DFT results

| crystal | system | theory | remark | result |
|---|---|---|---|---|
| OH-terminated amorphous Al2O3 (7.2 OH nm⁻²) | Br atom (bonded to Al of the surface) of reacted SiBr4 (split into Br3HOSi (with OH from the slab, with no bond to the surface) and Br (on Al)), surface coverage 0.90 nm⁻² | PBEsol ΔSCF on r²SCAN+rVV10 geometries | not checked against measurements; one small patch, and a learned potential made the glass; the surface is metastable, as it has a lower form; other products may be lower | Br 3d5/2 core-level shift (CLS) from the line of Br bound to Si in gas-phase SiBr4 -2.64 eV |
| bare Cu(111) | Br atom (bonded to 3 Cu of the surface) of reacted BrF3 (split into Br (on Cu) and 3 × F (on Cu)), coverage 1.14 per nm² | PBEsol ΔSCF on r²SCAN+rVV10 geometries | not checked against measurements; other products may be lower | Br 3d5/2 BE shift from Br with 3 bonded F neighbors in BrF3 vapor (WF of the adsorbate-free surface added) -8.16 eV |
| bare Ru(0001) | Br atom (bonded to 3 Ru of the surface; one of 2 alike) of reacted Br2 (split into 2 × Br (on Ru)), coverage 0.99 per nm² | r²SCAN ΔSCF on r²SCAN+rVV10 geometries | not checked against measurements; other products may be lower | Br 3d5/2 XPS BE shift (ref. Br bonded to Br in Br2 gas, adsorbate-free surface WF added) -3.14 eV; initial-state component of the Br 3d5/2 binding-energy shift with respect to Br bonded to one other Br in the free Br2 molecule (vacuum-referenced by adding the adsorbate-free surface's work function) 0.22 eV; Br 3d5/2 final-state shift with respect to Br bound to Br in gas-phase Br2 after addition of the adsorbate-free substrate's work function -3.36 eV |
| dimerized (100) surface of Si0.5Ge0.5 with (2×1) periodicity and one hydrogen atom adsorbed on each dimer atom | Br atom (bonded to Si of the surface) of reacted Br2 (split into Br (on Ge) and Br (on Si)), surface coverage 0.82 nm⁻² | r²SCAN ΔSCF on r²SCAN+rVV10 geometries | not checked against measurements; one random arrangement of the alloy; other products may be lower | ΔEB(Br 3d5/2) relative to Br-bound Br in Br2 gas -3.44 eV; bromine 3d5/2 binding energy shift excluding final-state relaxation (measured from Br bonded to one neighbouring Br in Br2 vapour) -1.27 eV; screening contribution to the Br 3d5/2 binding energy shift vs. Br bonded to Br in gaseous Br2 -2.17 eV |